First-principles data

a single Sb adatom at a close-packed step of Ag(100) / RPBE (remark: not checked against measurements) / E_ads at the step foot (vs. free atom, negative = bound) -2.611 eV